Calculated properties

In the lab, SiO2 (amorphous) shows an electron mass of 0.5 m_e (film, tunnelling effective mass, thermally grown thin oxide, Fowler-Nordheim tunnelling). At the DFT (PBEsol) level, SiO2 (I4/m) (on the lattice of GeO2) shows a mean electron mass of 0.37 m_e.
At the rigid-ion Morse (force field) level, ilmenite-type ZnSnO3 (ε_[0001] = +0.5%, uniaxial) shows a volume of 11 Å³/atom.
According to PET-OMat-S (machine-learned potential), orthorhombic GeBi2S2Te2 (No. 25) has a volume of 32 Å³/atom.
At the DFT (PBEsol) level, tetragonal VAu7 (No. 139) shows a density of states within about 0.2 eV of the Fermi level of 0.617 states/eV per atom, a spin polarisation near the Fermi level of 51.11 % and a largest spin moment on one atom of 2.129 μB.
According to DFT (PBEsol), tetragonal TaPd2Au (No. 139) has a density of 15.81 g/cm³, a mean distance to the nearest neighbour of 2.790 Å, a lattice constant a of 3.945 Å, a lattice constant c of 7.974 Å and a mean distance from the Au site to its 12 nearest neighbours of 2.800 Å.
At the hybrid DFT (HSE06) level, rhombohedral Y2C3N6 (No. 167) ((0001)-plane biaxial strain: +1.2%) shows a computed smallest direct gap of 5.352 eV, an energy relative to the unstrained cell of 1.194 meV/atom and a mean in-plane stress, positive in tension of 1.155 GPa.
According to DFT (PBEsol), cubic In2MnZnF6 (No. 225) has a computed band gap of 1.5 eV.
According to DFT (PBEsol), Fe2TeSeS2 (Pm) has a volume of 16 Å³/atom.
At the LAK level, AuCu2Al (P4/mmm) (on the lattice of PdCu2Al) shows a density of states within about 0.2 eV of the Fermi level of 0.273 states/eV per atom and a mean Fermi velocity of 11.02 10⁵ m/s.
At the PET-OMat-S (machine-learned potential) level, Cu2SnBi (P-3m1) (P-3m1 order with 25% unlike pairs) shows an elastic Debye temperature of 192.9 K.
According to hybrid DFT (HSE06), monoclinic Cs3Au2I (No. 12) (chemically ordered, Immm) has a volume of 55 Å³/atom.
According to hybrid DFT (HSE06), monoclinic In2AlB2N5 (No. 8) has a computed smallest direct gap of 2.490 eV.
According to DFT (r2SCAN), monoclinic HfZrB (No. 11) (P21/m ordered phase, 54% dissimilar pairs) has an energy of formation of -0.5 eV/atom.
According to TPSSh, triclinic Fe2P2N3Br3 (No. 1) has a net moment of 0.0 μB/atom.
At the EAM (force field) level, tetragonal Ni2CuAl (No. 123) (remark: doubtful: it relaxed to a cell whose proportions differ from the given one's by over 8%) shows a bulk modulus of 65 GPa.
According to DFT (PBEsol), tetragonal VSn4 (No. 121) has a density of states within about 0.4 eV of the Fermi level of 0.617 states/eV per atom.
At the DFT (PBEsol) level, rhombohedral InF3 (No. 167) (-3% biaxial (0001) strain at constant perpendicular cell length) (remark: doubtful: the pseudopotential, basis or grid may have caused an error) shows an energy relative to the unstrained cell of 4.504 meV/atom and a mean in-plane stress, positive in tension of -1.138 GPa.
According to DFT (PBEsol), tetragonal URhSn5 (No. 123) has a volume of 23 Å³/atom.
At the PET-OMAD-S (machine-learned potential) level, cubic ordered Hf3Ge0.5Si0.5 (No. 200) shows a shear modulus (Hill average) of 52.42 GPa, a Young's modulus (Hill average) of 136.4 GPa, an elastic constant C11 of 224.6 GPa, an elastic constant C12 of 59.24 GPa, an elastic constant C44 of 38.31 GPa and a Poisson's ratio (Hill average) of 0.301.
According to r²SCAN+rVV10, triclinic C14H10N4O4 (No. 2) (under 0.5 GPa pressure) has a mean electron mass of 3.22 m_e.
According to r²SCAN+rVV10, Hf3FeIr2 (P4/mmm) (+2.4% biaxial strain in the (001) plane) (remark: doubtful) has a net moment of 0.2 μB/atom.
According to DFT (PBEsol), tetragonal Mg4ZrAg5 (No. 123) has a lowest optical phonon at the zone centre (negative if imaginary) of 51.42 cm⁻¹.
At the DFT (PBEsol) level, orthorhombic Au6SnBi (No. 25) shows a density of states within about 0.2 eV of the Fermi level of 0.324 states/eV per atom.
According to DFT-LDA, hexagonal CuCoS2 (No. 194) (remark: doubtful: the gap is so narrow that the bands may be crossed or inverted) has a computed smallest direct gap of 0.477 eV.